Calculated properties

PbTi2HfO6 (No. 123) by r²SCAN -> E_form -2.6 eV atom⁻¹
Pt2GaBi (No. 59), -3% biaxial strain in the (001) plane, other dimensions held by PET-OMat-S (machine-learned potential) -> E(ε) − E(0) 35.68 meV per atom, mean in-plane stress σ∥ (positive = tensile) -10.10 GPa
ordered Na0.5Li0.5S (No. 194), -1.6% uniaxial strain along [1-100] by SCAN -> theoretical direct band gap 1.226 eV
ZrWS4 (No. 187), +2% biaxial strain in the (0001) plane, other dimensions held by PBE+D3(BJ) -> mean NN distance 2.501 Å, shortest S nearest-neighbour distance 2.466 Å, maximum first-shell S–neighbour separation r_max 2.537 Å